Task: estimate the ωB97M-V//ωB97X-D3(BJ) result for the gas-phase dissociation AlMe2(SiMe3)⁻ → AlMe(SiMe3)⁻ + CH3 (remark: not checked against measurements).
Answer: ΔE_diss(0 K) 2.56 eV

Task: estimate the ωB97M-V//ωB97X-D3(BJ) result for GeF(NH2)3⁺ → F⁺ + Ge(NH2)3 in the gas phase (remark: not checked against measurements).
Answer: ΔE_diss(0 K) 13.85 eV

Q: What does ωB97M-V//ωB97X-D3(BJ) give for the gas-phase dissociation ZnH(iPr)⁺ → Zn(iPr)⁺ + H (remark: not checked against measurements)?
A: The ΔE_diss(0 K) is 1.73 eV.

Task: estimate the ωB97M-V//ωB97X-D3(BJ) result for the unimolecular gas-phase decomposition of the rearranged WH2Cl4 monocation to WHCl4 + H⁺ (remark: not checked against measurements).
Answer: ΔE_diss(0 K) 7.73 eV

Q: What does ωB97M-V//ωB97X-D3(BJ) give for the gas-phase dissociation CH2C≡CH⁻ → C2H⁻ + CH2 (parent molecule: propargyl radical) (remark: not checked against measurements)?
A: The ΔE_diss(0 K) is 4.21 eV.

Q: What does ωB97M-V//ωB97X-D3(BJ) give for OsBr2⁺ → Br⁺ + OsBr in the gas phase (remark: not checked against measurements; includes a large, rough spin-orbit shift)?
A: The ΔE_diss(0 K) is 6.00 eV.

Task: estimate the ωB97M-V//ωB97X-D3(BJ) result for the gas-phase dissociation In(CH2SiMe3)Cl2⁺ → InCl2 + CH2SiMe3⁺ (rearranged) (remark: not checked against measurements).
Answer: ΔE_diss(0 K) -0.02 eV

Task: estimate the ωB97M-V//ωB97X-D3(BJ) result for the gas-phase dissociation Ga(tBu)2⁺ → Ga(tBu)⁺ + tBu (remark: not checked against measurements).
Answer: ΔE_diss(0 K) 2.19 eV